Computed values

| crystal | symmetry | case | functional | remark | ¹⁹F principal hyperfine coupling constant (smallest in magnitude) [MHz] | intermediate-magnitude principal value of the ¹⁹F hyperfine tensor [MHz] | principal value of A(¹⁹F) with the largest magnitude [MHz] | core-polarization contribution to the isotropic ¹⁹F hyperfine constant [MHz] |
|---|---|---|---|---|---|---|---|---|
| monoclinic ZrO2 | P21/c | Cl_O-F_O, charge +1, spin 1/2, on the O site with 3 Zr at a mean 2.09 Å and the O site with 3 Zr at a mean 2.09 Å, about C1 symmetry, nucleus: F with 3 Zr at 2.17 to 2.30 Å, part of the defect, 2.3 Å from the atom with the most spin | DFT-HSE06 | in a test radical the isotropic part was over 25% off the all-electron value | -7.97 | -12.3 | 40.9 | -7.14 |
| Si | - | S_Si-F_i, charge 0, spin 1/2, about Cs symmetry, nucleus: F with 1 Si at 1.62 Å, part of the defect, 3.24 Å from the atom with the most spin | DFT-HSE06 | probably depends on the cell's size; sensitive to the k-mesh; rough, as it's sensitive to the k-mesh; in a test radical the isotropic part was over 25% off the all-electron value | 34.0 | 34.6 | 42.7 | 0.20 |
| HfZrO4 | Pc | F on O's site next to Ga on Hf's site, polar orthorhombic phase, Hf and Zr in alternate (001) planes, charge +1, spin 1/2, on the O site with 2 Hf and 1 Zr at a mean 2.11 Å, about C1 symmetry, nucleus: F with 1 Hf at 2.08 Å and 1 Zr at 2.21 Å, part of the defect, 2.66 Å from the atom with the most spin | DFT-HSE06 | a lower, rearranged state exists; in a test radical the isotropic part was over 25% off the all-electron value | -10.5 | -11.0 | 22.4 | -5.29 |
| 4H-SiC | P63mc | vanadium substitutional on Si complexed with F in an interstitial position, 4H polytype, charge -1, spin 1/2, on the hexagonal site of Si, about Cs symmetry, nucleus: F with 2 Si at 1.87 to 1.88 Å and 1 V at 1.89 Å, part of the defect, 1.89 Å from the atom with the most spin | DFT-HSE06 | a mean over unlike nuclei or directions; in a test radical the isotropic part was over 25% off the all-electron value | -7.72 | 9.80 | -21.4 | 5.29 |
| GaN | - | Be_Ga-F_i, charge -1, spin 1/2, about Cs symmetry, nucleus: F with 1 Be at 1.54 Å, part of the defect, 2.05 Å from the atom with the most spin | DFT-HSE06 | in a test radical the isotropic part was over 25% off the all-electron value | 326 | 327 | 942 | -137 |